Calculated properties

cubic Tb4ReGa12 (Im-3m); r²SCAN (remark: 4f moments left out); net magnetization: 0.00 Bohr magnetons per atom
CrTaO4 (I41md); MS2; net magnetization: 0.00 Bohr magnetons per atom
triclinic BC18O2F15 (P-1); r2SCAN+rVV10; net magnetization: 0.00 Bohr magnetons per atom
orthorhombic SrLa2NiS2 (Cmcm); r²SCAN; net magnetization: 0.00 Bohr magnetons per atom